crystal	case	theory	remark	result
F on O's site in amorphous In-Ga-Zn oxide (In:Ga:Zn = 5:1:6)	at an O site originally bonded to Zn at 1.99 Å, In at 2.05 Å, Zn at 2.12 Å, In at 2.31 Å	r²SCAN	a learned potential made the glass; not checked against measurements; one site in one model; in a larger cell the conduction band may take its electrons; includes a lasting rearrangement of the glass	(−1/+1) defect level below the bottom of the conduction band -1.38 eV
H₂* → 2 H* on the Al-terminated (110) surface of Al₃Ti	-	rev-vdW-DF2	this method missed its lab check; DFT didn't follow the whole path	forward barrier Ea,fwd, referenced to the adsorbed reactant 0.45 eV; saddle-point energy with respect to the gaseous reactant 0.40 eV
aqueous conversion of [Fe(C3H4N2)(H2O)5]²⁺ (octahedral, quintet, ligand bound by 1 ring N, protonated at ring N) to [Fe(C3H4N2)(H2O)4]²⁺ (trigonal bipyramidal, quintet, ligand bound by 1 ring N, protonated at ring N)	balanced by liquid water; ligand, in any protonation state: imidazole	r2SCAN-D4/SMD//B3LYP-D4 with no outer waters	not checked against measurements	standard free energy change ΔG° at 25 °C 9.7 kJ mol⁻¹
diamond cubic Si	F_Si defect, charge +1, F relaxed off the site, no free-carrier scattering, 1e20 defects/cm³	HSE06 (partly with r2SCAN force constants) + T-matrix and Boltzmann transport	the same calculation in r2SCAN missed its lab check on dopants that give free carriers; from a small supercell, whose images affect the defect strongly; rough, as an atom is too loosely held to be harmonic; rough, as it relaxed to another structure than r2SCAN's; that move may be an artifact of one k-point; rough, as its distortion may be an artifact of one k-point	average mass-only phonon-defect scattering rate at 1 THz 0.0027 ns⁻¹; average mass-only phonon-defect scattering rate at 1.5 THz 0.014 ns⁻¹; average mass-only phonon-defect scattering rate at 2 THz 0.048 ns⁻¹; average mass-only phonon-defect scattering rate at 3 THz 0.34 ns⁻¹; average mass-only phonon-defect scattering rate at 4 THz 2.2 ns⁻¹; average mass-only phonon-defect scattering rate at 6 THz 6.7 ns⁻¹
cubic CaF₂	As_F defect, with the pure elements as reservoirs	HSE06	a lower state may be missing; an unsure finite-size correction; not checked against measurements	ΔEf(q = +6) with the Fermi energy at the VBM -7.52 eV
an extra La atom in hydrogenated amorphous silicon, with 10% H	charge +3, Fermi level at mid-gap, mean over cells' lowest sites	DD-PBE0 on r2SCAN geometries	not checked against measurements; a learned potential made the glass; the glass settled further in some cells	solution energy relative to an isolated La atom -4.81 eV
aqueous [Sc(NH₃)(H₂O)₇]³⁺ ion	square antiprismatic, singlet	ωB97M-V/SMD//B3LYP-D4 with 12 explicit outer waters	-	total IAO charge on the outer water molecules 0.75 e
α-Si₃N₄	Au_Si defect, on the 6c site with 4 N neighbours at a mean 1.74 Å	HSE06	-	lowest stable defect charge state -3 e
amorphous 4:2:3 indium-gallium-zinc oxide	O atom (neighbours In at 2.12 Å (which has 5 O), In at 2.16 Å (4 O), In at 2.22 Å (6 O), In at 2.47 Å (6 O); 2.79 Å from the defect) at an O vacancy (charge +1; the missing O was bonded to 3 In and 1 Zn; nearest metals Zn at 2.0 Å, In at 2.1 Å, In at 2.6 Å, In at 3.1 Å and Zn at 3.6 Å)	HSE06 on r2SCAN geometries	a learned potential made the glass; it may ionize in a larger cell; this form is never the stable one in HSE06	Ns↑ − Ns↓ in the atom's PAW sphere 0.014 electrons; p-orbital spin population in the atom's PAW sphere 0.064 electrons
atomic Zn adsorbed on Cu(111)	-	optB88-vdW//rev-vdW-DF2	the same calculation in rev-vdW-DF2 missed its lab check	ΔE_ads (negative for stable adsorption) -1.07 eV; ΔE_form vs. Zn(s) -0.02 eV
Mo₃₅Al₆₅ with an amorphous structure	melt-quenched	PBEsol	a learned potential made the glass	mass density 5.46 g/cm³
a-SiO₂ (4.1 OH/nm²)	reaction O-H* + SiH3Cl → O-SiH3* + HCl, 1.45 nm² cell, gas at 10 Pa	transition-state theory on HSE06-D3(BJ)//r2SCAN+rVV10	r2SCAN+rVV10 missed its lab check on sticking probabilities; one patch of a glass that a learned potential made; the reference surface relaxed to a lower form; the slab has a lower form	log kb (base 10, backward reaction, s⁻¹) at 250 °C 1.8; base-10 logarithm of the reactive sticking coefficient, 250 °C -9.3